atomic C adlayer on Ir(211), simulation cell of 1.09 nm² in the surface plane
functional: r²SCAN+rVV10//rev-vdW-DF2
E_f per adsorbate at 0.9 nm⁻² (average, referenced to CH4(g) and H2(g)): 1.28 eV
E_f per adsorbate at 3.7 nm⁻² (average, referenced to CH4(g) and H2(g)): 1.47 eV
E_f per adsorbate at 5.5 nm⁻² (average, referenced to CH4(g) and H2(g)): 1.65 eV

isolated neutral Al–Hg atom pair, zero of energy at infinitely separated atoms, lowest electronic state obtained
functional: scalar-relativistic LDA
remark: not checked against measurements
interaction energy at a separation of 0.6 Å: 847.9 eV
interaction energy at a separation of 0.7 Å: 505.7 eV
interaction energy at a separation of 0.8 Å: 316.4 eV
interaction energy at a separation of 0.9 Å: 201.8 eV
interaction energy at a separation of 1 Å: 127.8 eV
interaction energy at a separation of 1.1 Å: 81.73 eV

a-GaZnO (Ga:Zn = 5:1), Ga atom (bonded to 4 O at 1.82 to 1.91 Å), quenched, defect-free, sample ID 2
functional: DFT-r2SCAN
remark: such values missed their lab check; a learned potential made the glass
quadrupole interaction constant C_Q of the ⁷¹Ga nucleus: -18.3 MHz
asymmetry parameter of the nuclear quadrupole interaction: 0.39

the aqueous equilibrium [Ag(H2O)5]⁺ + C2H2N3⁻ ⇌ [Ag(C2H2N3)(H2O)] + 4 H2O, ligand, in any protonation state: 1,2,4-triazole
functional: ωB97M-V/C-PCM//B3LYP-D4 with no outer waters
remark: the same calculation in ωB97M-V/SMD missed its lab check; a structure keeps a stray imaginary mode
log10 of the complex formation constant at 25 °C: 9.3

amorphous indium gallium zinc oxide with an atomic ratio of In:Ga:Zn = 1:1:2, O atom (bonded to 3 Zn at 1.83 to 1.92 Å), quenched, defect-free, sample ID 1
functional: DFT-r2SCAN
remark: such values missed their lab check; a learned potential made the glass
C_Q (e²qQ/h) of ¹⁷O: 4.55 MHz
asymmetry parameter of the nuclear quadrupole interaction: 0.18

perovskite SrTiO3 with 4 Ca for Sr in 8 formula units, one quasi-random cell, (110) film at -2% biaxial strain, space group Pm
functional: DFT-PBEsol
remark: not checked against measurements; for one orientation of the dopants
calculated bandgap energy: 2.2 eV

bare TiN(100), 1-hexyne adsorbed, 1.16 nm² cell
functional: r²SCAN+rVV10
closest C···Ti contact, C of the molecule to Ti of the surface: 2.14 Å
maximum C-C bond elongation in the molecule upon adsorption: 12 %
net Bader charge of the adsorbed molecule: -1.00 e

CHCHCH* fragmentation step giving C2H2* + CH* on a NiSi(111) slab with an Ni/Si mixed termination
functional: optB88-vdW//rev-vdW-DF2
remark: the same calculation in rev-vdW-DF2 missed its lab check; a much lower path may exist
reaction barrier measured from the adsorbed reactant: 1.67 eV